Computed values

* Ti(CH2) adsorbed on Si/Ti-terminated C54-TiSi2(131) (axes a < b < c): rev-vdW-DF2 (remark: this method missed its lab check) formation energy with Ti(s), CH4(g) and H2(g) as reference states 0.73 eV
* fluorine interstitial (F_i) in a-In-Ga-Zn-O with In:Ga:Zn = 3:1:1, site where it relaxes to a fluoride ion in the -1 charge state, d(F–In) = 2.17, 2.29, 2.35 Å, EF = EC, μ_F = ½E(F2): HISS (remark: a learned potential made the glass; not checked against measurements; one site in one model) formation energy of the defect in the -1 charge state -3.92 eV
* interstitial hydrogen in amorphous tin zinc oxide (Sn:Zn = 1:2), averaged over 5 sites with the hydroxyl O coordinated by 1 Sn and 1 Zn, EF at the CBM, referenced to ½H2: HSE06 hybrid DFT (remark: a learned potential made the glass; not checked against measurements) formation energy of the defect in the +1 charge state -0.80 eV
* SiCl2OC(CH3)(CHC(CH3)(O)) adsorbed on Sc/Si-terminated ScSi(010) (axes c < a < b): RPBE//rev-vdW-DF2 (remark: the same calculation in rev-vdW-DF2 missed its lab check) formation energy relative to CH4(g), H2O(g), SiH4(g), HCl(g) and H2(g) 2.48 eV